{"formula": "CoSi₂", "sg": "Fm-3m", "case": "freestanding [100]-oriented nanowire, 1.04 nm in diameter,, 36 atoms per unit cell, composition Co₁₂Si₂₄, T = 300 K, transport along the wire axis", "xc": "RPBE on rescaled r²SCAN geometries", "remark": "not checked against measurements", "ballistic conductance G with a rigid -0.2 eV shift of the Fermi level [G₀]": 3.11, "ballistic conductance G with a rigid -0.1 eV shift of the Fermi level [G₀]": 3.56, "ballistic conductance G with a rigid +0.1 eV shift of the Fermi level [G₀]": 3.16, "ballistic conductance G with a rigid +0.2 eV shift of the Fermi level [G₀]": 5.12}
{"formula": "PtSi", "sg": "Pnma", "case": "freestanding [010]-oriented nanowire, 0.46 nm in diameter,, 4 atoms per unit cell, composition Pt₂Si₂, T = 300 K, transport along the wire axis", "xc": "r²SCAN", "remark": "not checked against measurements; the relaxation wasn't fully converged; magnetic here, unlike the bulk, perhaps spuriously; functionals differ widely on its moments; its moments gain little, and may vanish with more k-points", "ballistic conductance G with a rigid -0.2 eV shift of the Fermi level [G₀]": 1.83, "ballistic conductance G with a rigid -0.1 eV shift of the Fermi level [G₀]": 1.96, "ballistic conductance G with a rigid +0.1 eV shift of the Fermi level [G₀]": 3.05, "ballistic conductance G with a rigid +0.2 eV shift of the Fermi level [G₀]": 3.43}
{"formula": "RhSi", "sg": "P2₁3", "case": "freestanding [111]-oriented nanowire, 0.45 nm in diameter,, 10 atoms per unit cell, composition Rh₅Si₅, T = 300 K, transport along the wire axis", "xc": "r²SCAN", "remark": "not checked against measurements; partly reconstructed from the ideal cut; very sensitive to the Fermi level", "Sharvin conductance [G₀]": 1.11, "ballistic conductance per unit area [×10¹⁵ S/m²]": 0.545, "bulk-normalized ballistic conductance per area": 5.45, "conductivity relative to bulk at the same constant relaxation time": 7.28}
{"formula": "Pt", "sg": "Fm-3m", "case": "freestanding [111]-oriented nanowire, 1.25 nm in diameter,, 55-atom repeat unit, axial transport at 300 K", "xc": "RPBE on rescaled PBEsol geometries", "remark": "not checked against measurements", "Sharvin conductance [G₀]": 9.44, "ballistic conductance per unit area [×10¹⁵ S/m²]": 0.578, "bulk-normalized ballistic conductance per area": 0.291, "conductivity relative to bulk at the same constant relaxation time": 0.110}
{"formula": "WC", "sg": "P-6m2", "case": "freestanding [10-10]-oriented nanowire, 1.19 nm in diameter,, 54 atoms per unit cell, composition W₂₇C₂₇, T = 300 K, transport along the wire axis", "xc": "r²SCAN", "remark": "not checked against measurements; magnetic here, unlike the bulk, perhaps spuriously; the k-mesh may miscount a channel", "Sharvin conductance [G₀]": 2.30, "ballistic conductance per unit area [×10¹⁵ S/m²]": 0.159, "bulk-normalized ballistic conductance per area": 0.603, "conductivity relative to bulk at the same constant relaxation time": 0.178, "relative contribution of the majority spin channel to the total ballistic conductance [%]": 50}
{"formula": "Ag", "sg": "Fm-3m", "case": "freestanding [100]-oriented nanowire, 0.57 nm in diameter,, 6-atom repeat unit, axial transport at 300 K", "xc": "RPBE on rescaled r²SCAN geometries", "remark": "not checked against measurements; very sensitive to the Fermi level", "ballistic conductance G with a rigid -0.2 eV shift of the Fermi level [G₀]": 1.41, "ballistic conductance G with a rigid -0.1 eV shift of the Fermi level [G₀]": 1.08, "ballistic conductance G with a rigid +0.1 eV shift of the Fermi level [G₀]": 2.97, "ballistic conductance G with a rigid +0.2 eV shift of the Fermi level [G₀]": 3.00}
{"formula": "Al", "sg": "Fm-3m", "case": "freestanding [110]-oriented nanowire, 1.98 nm in diameter,, 55-atom repeat unit, axial transport at 300 K", "xc": "PBEsol on rescaled r²SCAN geometries", "remark": "not checked against measurements", "ballistic conductance G with a rigid -0.2 eV shift of the Fermi level [G₀]": 33.4, "ballistic conductance G with a rigid -0.1 eV shift of the Fermi level [G₀]": 37.9, "ballistic conductance G with a rigid +0.1 eV shift of the Fermi level [G₀]": 37.3, "ballistic conductance G with a rigid +0.2 eV shift of the Fermi level [G₀]": 41.3}
{"formula": "AlMo₃", "sg": "Pm-3n", "case": "freestanding [111]-oriented nanowire, 0.42 nm in diameter,, 8 atoms per unit cell, composition Al₂Mo₆, T = 300 K, transport along the wire axis", "xc": "r²SCAN", "remark": "not checked against measurements; partly reconstructed from the ideal cut; magnetic here, unlike the bulk, perhaps spuriously; functionals differ widely on its moments; its moments gain little, and may vanish with more k-points; gapped, so only thermal carriers conduct and the value is very unsure", "Sharvin conductance [G₀]": 0.304, "ballistic conductance per unit area [×10¹⁵ S/m²]": 0.166, "bulk-normalized ballistic conductance per area": 0.325, "conductivity relative to bulk at the same constant relaxation time": 0.196, "max(Gup, G_down)/G_total in the ballistic limit [%]": 100}
{"formula": "IrSi", "sg": "Pnma", "case": "freestanding [010]-oriented nanowire, 0.58 nm in diameter,, 6 atoms per unit cell, composition Ir₃Si₃, T = 300 K, transport along the wire axis", "xc": "PBEsol on rescaled r²SCAN geometries", "remark": "not checked against measurements; its moments gain little, and may vanish with more k-points", "Sharvin conductance [G₀]": 2.15, "ballistic conductance per unit area [×10¹⁵ S/m²]": 0.642, "bulk-normalized ballistic conductance per area": 0.926, "conductivity relative to bulk at the same constant relaxation time": 0.719, "relative contribution of the majority spin channel to the total ballistic conductance [%]": 52}
{"formula": "Ir", "sg": "Fm-3m", "case": "freestanding [100]-oriented nanowire, 0.43 nm in diameter,, 4-atom repeat unit, axial transport at 300 K", "xc": "PBEsol on rescaled r²SCAN geometries", "remark": "not checked against measurements", "ballistic conductance G with a rigid -0.2 eV shift of the Fermi level [G₀]": 3.18, "ballistic conductance G with a rigid -0.1 eV shift of the Fermi level [G₀]": 3.33, "ballistic conductance G with a rigid +0.1 eV shift of the Fermi level [G₀]": 3.44, "ballistic conductance G with a rigid +0.2 eV shift of the Fermi level [G₀]": 3.37}
{"formula": "Nb", "sg": "Im-3m", "case": "free-standing 1.34 nm diameter [110] nanowire, 36 atoms per repeat, 300 K, current along the wire", "xc": "r²SCAN", "remark": "not checked against measurements; magnetic here, unlike the bulk, perhaps spuriously; functionals differ widely on its moments; the k-mesh may miscount a channel", "Sharvin conductance [G₀]": 9.92, "ballistic conductance per unit area [×10¹⁵ S/m²]": 0.548, "bulk-normalized ballistic conductance per area": 0.297, "conductivity relative to bulk at the same constant relaxation time": 0.136, "relative contribution of the majority spin channel to the total ballistic conductance [%]": 42}
{"formula": "TiSi₂", "sg": "Fddd", "case": "freestanding [010]-oriented nanowire, 0.95 nm in diameter,, axes chosen so that a < b < c, 42-atom Ti₁₄Si₂₈ repeat unit, axial transport at 300 K", "xc": "PBEsol on rescaled r²SCAN geometries", "remark": "not checked against measurements; partly reconstructed from the ideal cut", "ballistic conductance G with a rigid -0.2 eV shift of the Fermi level [G₀]": 2.98, "ballistic conductance G with a rigid -0.1 eV shift of the Fermi level [G₀]": 2.93, "ballistic conductance G with a rigid +0.1 eV shift of the Fermi level [G₀]": 3.45, "ballistic conductance G with a rigid +0.2 eV shift of the Fermi level [G₀]": 3.09}
{"formula": "AlPt", "sg": "P2₁3", "case": "freestanding [110]-oriented nanowire, 0.8 nm in diameter,, 24 atoms per unit cell, composition Al₁₂Pt₁₂, T = 300 K, transport along the wire axis", "xc": "PBEsol on rescaled r²SCAN geometries", "remark": "not checked against measurements", "Sharvin conductance [G₀]": 2.81, "ballistic conductance per unit area [×10¹⁵ S/m²]": 0.433, "bulk-normalized ballistic conductance per area": 2.14, "conductivity relative to bulk at the same constant relaxation time": 1.10}
{"formula": "Ta", "sg": "Im-3m", "case": "free-standing 1.32 nm diameter [100] nanowire, 25 atoms per repeat, 300 K, current along the wire", "xc": "RPBE on rescaled r²SCAN geometries", "remark": "not checked against measurements; functionals differ widely on its moments", "Sharvin conductance [G₀]": 22.7, "ballistic conductance per unit area [×10¹⁵ S/m²]": 1.26, "bulk-normalized ballistic conductance per area": 0.724, "conductivity relative to bulk at the same constant relaxation time": 0.523, "relative contribution of the majority spin channel to the total ballistic conductance [%]": 51}
{"formula": "IrAl", "sg": "Pm-3m", "case": "free-standing 1.47 nm diameter [100] nanowire, 38 atoms per repeat, as Al19Ir19, 300 K, current along the wire", "xc": "RPBE on rescaled r²SCAN geometries", "remark": "not checked against measurements", "Sharvin conductance [G₀]": 15.0, "ballistic conductance per unit area [×10¹⁵ S/m²]": 0.668, "bulk-normalized ballistic conductance per area": 1.94, "conductivity relative to bulk at the same constant relaxation time": 1.58}
{"formula": "Ru", "sg": "P6₃/mmc", "case": "freestanding [2-1-10]-oriented nanowire, 0.94 nm in diameter,, 14-atom repeat unit, axial transport at 300 K", "xc": "RPBE on rescaled r²SCAN geometries", "remark": "not checked against measurements; functionals differ widely on its moments; its moments gain little, and may vanish with more k-points", "ballistic conductance G with a rigid -0.2 eV shift of the Fermi level [G₀]": 14.5, "ballistic conductance G with a rigid -0.1 eV shift of the Fermi level [G₀]": 14.4, "ballistic conductance G with a rigid +0.1 eV shift of the Fermi level [G₀]": 14.7, "ballistic conductance G with a rigid +0.2 eV shift of the Fermi level [G₀]": 14.6}